LAK on r2SCAN geometries gives the O atom (of those within 4 Å) whose 1s level changes most at an O vacancy holding one H (charge -1; with two electrons trapped on metals) in amorphous In-Ga-O with In:Ga = 1:5 (remark: such values missed their lab check; a learned potential made the glass; some sites include a lasting rearrangement of the glass; most sites are probably less stable than at charge +1) a size of the quadrupole coupling C_Q of ¹⁷O (mean over 6 sites) of 4.18 MHz, a size of the quadrupole coupling C_Q of ¹⁷O (lowest of 6 sites) of 3.09 MHz, a size of the quadrupole coupling C_Q of ¹⁷O (highest of 6 sites) of 5.68 MHz and a scatter (1σ) of the size of the quadrupole coupling C_Q of ¹⁷O (over 6 sites) of 1.18 MHz.
HSE06 on r2SCAN geometries gives the O atom (of those within 4 Å) whose 1s level changes most at interstitial H (charge -1) in a-InGaZnO4 (cooling rate 270 K/ps) (remark: such values missed their lab check; a learned potential made the glass; some sites aren't minima in HSE06; some sites include a lasting rearrangement of the glass; most sites probably have a lower form) a size of the quadrupole coupling C_Q of ¹⁷O (mean over 32 sites) of 4.31 MHz, a size of the quadrupole coupling C_Q of ¹⁷O (lowest of 32 sites) of 1.72 MHz, a size of the quadrupole coupling C_Q of ¹⁷O (highest of 32 sites) of 6.60 MHz, a scatter (1σ) of the size of the quadrupole coupling C_Q of ¹⁷O (over 32 sites) of 1.60 MHz, a size of the quadrupole coupling C_Q of ¹⁷O (mean over the 3 sites where it's bonded to 1 Ga and 3 Zn) of 2.85 MHz and a size of the quadrupole coupling C_Q of ¹⁷O (mean over the 6 sites where it's bonded to 2 In and 1 Ga) of 5.37 MHz.
r2SCAN gives a hydroxyl's O at an O vacancy holding two H (charge +2) in amorphous In-Ga-Zn oxide (In:Ga:Zn = 1:3:6) (remark: such values missed their lab check; a learned potential made the glass; some sites aren't minima in HSE06; some sites include a lasting rearrangement of the glass) a size of the quadrupole coupling C_Q of ¹⁷O (mean over 4 sites) of 6.07 MHz, a size of the quadrupole coupling C_Q of ¹⁷O (lowest of 4 sites) of 4.34 MHz, a size of the quadrupole coupling C_Q of ¹⁷O (highest of 4 sites) of 7.38 MHz and a scatter (1σ) of the size of the quadrupole coupling C_Q of ¹⁷O (over 4 sites) of 1.39 MHz.
LAK on r2SCAN geometries gives the O atom (of those within 4 Å) whose 1s level changes most at interstitial H (charge -1) in amorphous oxide with a metal composition of In:Ga:Zn = 2:1:1 (remark: such values missed their lab check; a learned potential made the glass; some sites include a lasting rearrangement of the glass; most sites probably have a lower form) a size of the quadrupole coupling C_Q of ¹⁷O (mean over 27 sites) of 3.46 MHz, a size of the quadrupole coupling C_Q of ¹⁷O (lowest of 27 sites) of 1.31 MHz, a size of the quadrupole coupling C_Q of ¹⁷O (highest of 27 sites) of 5.21 MHz, a scatter (1σ) of the size of the quadrupole coupling C_Q of ¹⁷O (over 27 sites) of 1.19 MHz, a size of the quadrupole coupling C_Q of ¹⁷O (mean over the 3 sites where it's bonded to 2 In, 1 Ga and 1 Zn) of 2.01 MHz and a size of the quadrupole coupling C_Q of ¹⁷O (mean over the 5 sites where it's bonded to 2 In and 1 Zn) of 4.15 MHz.
r2SCAN predicts that a hydroxyl's O at interstitial H (charge -1; with two electrons trapped on metals) in amorphous In-Ga-Zn oxide (In:Ga:Zn = 2:1:2) (remark: such values missed their lab check; a learned potential made the glass; most sites may ionize in a larger cell; some sites aren't minima in HSE06; most sites include a lasting rearrangement of the glass; most sites are probably less stable than at charge +1) has a size of the quadrupole coupling C_Q of ¹⁷O (mean over 16 sites) of 5.27 MHz, a size of the quadrupole coupling C_Q of ¹⁷O (lowest of 16 sites) of 3.75 MHz, a size of the quadrupole coupling C_Q of ¹⁷O (highest of 16 sites) of 6.88 MHz, a scatter (1σ) of the size of the quadrupole coupling C_Q of ¹⁷O (over 16 sites) of 1.05 MHz, a size of the quadrupole coupling C_Q of ¹⁷O (mean over the 3 sites where it's bonded to 2 In and 1 Zn) of 5.22 MHz and a size of the quadrupole coupling C_Q of ¹⁷O (mean over the 3 sites where it's bonded to 1 In and 1 Zn) of 5.50 MHz.
r2SCAN gives a hydroxyl's O at interstitial H (charge -1; with two electrons trapped on metals) in amorphous Ga2O3 (remark: such values missed their lab check; a learned potential made the glass; most sites include a lasting rearrangement of the glass; most sites are probably less stable than at charge +1) a size of the quadrupole coupling C_Q of ¹⁷O (mean over 16 sites) of 6.28 MHz, a size of the quadrupole coupling C_Q of ¹⁷O (lowest of 16 sites) of 3.79 MHz, a size of the quadrupole coupling C_Q of ¹⁷O (highest of 16 sites) of 7.41 MHz and a scatter (1σ) of the size of the quadrupole coupling C_Q of ¹⁷O (over 16 sites) of 0.99 MHz.
r2SCAN gives the O atom (of those within 4 Å) whose 1s level changes most at an O vacancy (charge 0) in amorphous oxide with a metal composition of In:Ga:Zn = 1:2:1 (remark: such values missed their lab check; a learned potential made the glass; some sites include a lasting rearrangement of the glass) a size of the quadrupole coupling C_Q of ¹⁷O (mean over 16 sites) of 4.83 MHz, a size of the quadrupole coupling C_Q of ¹⁷O (lowest of 16 sites) of 2.44 MHz, a size of the quadrupole coupling C_Q of ¹⁷O (highest of 16 sites) of 6.24 MHz, a scatter (1σ) of the size of the quadrupole coupling C_Q of ¹⁷O (over 16 sites) of 1.26 MHz, a size of the quadrupole coupling C_Q of ¹⁷O (mean over the 4 sites where it's bonded to 2 Ga and 1 Zn) of 5.59 MHz and a size of the quadrupole coupling C_Q of ¹⁷O (mean over the 4 sites where it's bonded to 1 In, 1 Ga and 1 Zn) of 4.70 MHz.
LAK on r2SCAN geometries predicts that the O atom (of those within 4 Å) whose 1s level changes most at interstitial H (charge -1) in amorphous oxide with a metal composition of In:Ga:Zn = 1:1:4 (remark: such values missed their lab check; a learned potential made the glass; some sites include a lasting rearrangement of the glass; most sites probably have a lower form) has a size of the quadrupole coupling C_Q of ¹⁷O (mean over 16 sites) of 3.38 MHz, a size of the quadrupole coupling C_Q of ¹⁷O (lowest of 16 sites) of 0.90 MHz, a size of the quadrupole coupling C_Q of ¹⁷O (highest of 16 sites) of 4.51 MHz, a scatter (1σ) of the size of the quadrupole coupling C_Q of ¹⁷O (over 16 sites) of 1.03 MHz, a size of the quadrupole coupling C_Q of ¹⁷O (mean over the 3 sites where it's bonded to 1 In and 2 Zn) of 3.57 MHz and a size of the quadrupole coupling C_Q of ¹⁷O (mean over the 3 sites where it's bonded to 1 In and 3 Zn) of 3.16 MHz.
HSE06 on r2SCAN geometries gives a hydroxyl's O at interstitial H (charge -1; with two electrons trapped on metals) in amorphous In-Ga oxide (In:Ga = 1:1) (remark: such values missed their lab check; a learned potential made the glass; some sites may ionize in a larger cell; some sites aren't minima in HSE06; most sites include a lasting rearrangement of the glass; most sites are probably less stable than at charge +1) a size of the quadrupole coupling C_Q of ¹⁷O (mean over 16 sites) of 5.13 MHz, a size of the quadrupole coupling C_Q of ¹⁷O (lowest of 16 sites) of 3.57 MHz, a size of the quadrupole coupling C_Q of ¹⁷O (highest of 16 sites) of 7.09 MHz, a scatter (1σ) of the size of the quadrupole coupling C_Q of ¹⁷O (over 16 sites) of 0.90 MHz, a size of the quadrupole coupling C_Q of ¹⁷O (mean over the 3 sites where it's bonded to 2 In and 1 Ga) of 4.55 MHz and a size of the quadrupole coupling C_Q of ¹⁷O (mean over the 4 sites where it's bonded to 3 In) of 5.41 MHz.
LAK on r2SCAN geometries predicts that the O atom (of those within 4 Å) whose 1s level changes most at an O vacancy holding one H (charge -1; with two electrons trapped on metals) in amorphous In-Ga-Zn oxide (In:Ga:Zn = 4:2:3) (remark: such values missed their lab check; a learned potential made the glass; most sites may ionize in a larger cell; some sites include a lasting rearrangement of the glass; most sites are probably less stable than at charge +1) has a size of the quadrupole coupling C_Q of ¹⁷O (mean over 15 sites) of 3.64 MHz, a size of the quadrupole coupling C_Q of ¹⁷O (lowest of 15 sites) of 1.69 MHz, a size of the quadrupole coupling C_Q of ¹⁷O (highest of 15 sites) of 5.30 MHz and a scatter (1σ) of the size of the quadrupole coupling C_Q of ¹⁷O (over 15 sites) of 1.22 MHz.
LAK on r2SCAN geometries predicts that the O atom (of those within 4 Å) whose 1s level changes most at interstitial H (charge -1) in amorphous oxide with a metal composition of In:Ga:Zn = 3:2:1 (remark: such values missed their lab check; a learned potential made the glass; some sites aren't minima in HSE06; some sites include a lasting rearrangement of the glass; most sites probably have a lower form) has a size of the quadrupole coupling C_Q of ¹⁷O (mean over 7 sites) of 3.77 MHz, a size of the quadrupole coupling C_Q of ¹⁷O (lowest of 7 sites) of 1.83 MHz, a size of the quadrupole coupling C_Q of ¹⁷O (highest of 7 sites) of 6.52 MHz and a scatter (1σ) of the size of the quadrupole coupling C_Q of ¹⁷O (over 7 sites) of 1.68 MHz.
r2SCAN predicts that the O atom (of those within 4 Å) whose 1s level changes most at an O vacancy holding one H (charge +1) in amorphous oxide with a metal composition of In:Ga:Zn = 5:1:6 (remark: such values missed their lab check; a learned potential made the glass; some sites include a lasting rearrangement of the glass) has a size of the quadrupole coupling C_Q of ¹⁷O (mean over 12 sites) of 2.99 MHz, a size of the quadrupole coupling C_Q of ¹⁷O (lowest of 12 sites) of 1.57 MHz, a size of the quadrupole coupling C_Q of ¹⁷O (highest of 12 sites) of 5.30 MHz and a scatter (1σ) of the size of the quadrupole coupling C_Q of ¹⁷O (over 12 sites) of 1.17 MHz.
HSE06 on r2SCAN geometries gives the O atom (of those within 4 Å) whose 1s level changes most at an O vacancy holding one H (charge -1; with two electrons trapped on metals) in amorphous oxide with a metal composition of In:Ga:Zn = 1:3:2 (remark: such values missed their lab check; a learned potential made the glass; some sites may ionize in a larger cell; some sites aren't minima in HSE06; some sites include a lasting rearrangement of the glass; most sites are probably less stable than at charge +1) a size of the quadrupole coupling C_Q of ¹⁷O (mean over 17 sites) of 4.26 MHz, a size of the quadrupole coupling C_Q of ¹⁷O (lowest of 17 sites) of 2.07 MHz, a size of the quadrupole coupling C_Q of ¹⁷O (highest of 17 sites) of 6.49 MHz and a scatter (1σ) of the size of the quadrupole coupling C_Q of ¹⁷O (over 17 sites) of 1.17 MHz.
HSE06 on r2SCAN geometries predicts that the O atom (of those within 4 Å) whose 1s level changes most at an O vacancy holding one H (charge -1; with two electrons trapped on metals) in amorphous oxide with a metal composition of In:Ga:Zn = 10:1:1 (remark: such values missed their lab check; a learned potential made the glass; most sites may ionize in a larger cell; some sites include a lasting rearrangement of the glass; most sites are probably less stable than at charge +1) has a size of the quadrupole coupling C_Q of ¹⁷O (mean over 9 sites) of 4.01 MHz, a size of the quadrupole coupling C_Q of ¹⁷O (lowest of 9 sites) of 0.73 MHz, a size of the quadrupole coupling C_Q of ¹⁷O (highest of 9 sites) of 6.49 MHz and a scatter (1σ) of the size of the quadrupole coupling C_Q of ¹⁷O (over 9 sites) of 1.77 MHz.
LAK on r2SCAN geometries predicts that the O atom (of those within 4 Å) whose 1s level changes most at an O vacancy (charge +2) in amorphous In-Ga-O with In:Ga = 1:2 (remark: such values missed their lab check; a learned potential made the glass; some sites include a lasting rearrangement of the glass) has a size of the quadrupole coupling C_Q of ¹⁷O (mean over 8 sites) of 4.15 MHz, a size of the quadrupole coupling C_Q of ¹⁷O (lowest of 8 sites) of 0.66 MHz, a size of the quadrupole coupling C_Q of ¹⁷O (highest of 8 sites) of 6.40 MHz, a scatter (1σ) of the size of the quadrupole coupling C_Q of ¹⁷O (over 8 sites) of 2.14 MHz, a size of the quadrupole coupling C_Q of ¹⁷O (mean over the 3 sites where it's bonded to 2 In and 2 Ga) of 1.80 MHz and a size of the quadrupole coupling C_Q of ¹⁷O (mean over the 3 sites where it's bonded to 1 In and 2 Ga) of 5.31 MHz.
LAK on r2SCAN geometries gives the O atom (of those within 4 Å) whose 1s level changes most at an O vacancy holding two H (charge 0) in amorphous In-Zn-O with In:Zn = 1:3 (remark: such values missed their lab check; a learned potential made the glass; some sites include a lasting rearrangement of the glass) a size of the quadrupole coupling C_Q of ¹⁷O (mean over 4 sites) of 4.07 MHz, a size of the quadrupole coupling C_Q of ¹⁷O (lowest of 4 sites) of 3.27 MHz, a size of the quadrupole coupling C_Q of ¹⁷O (highest of 4 sites) of 4.71 MHz and a scatter (1σ) of the size of the quadrupole coupling C_Q of ¹⁷O (over 4 sites) of 0.67 MHz.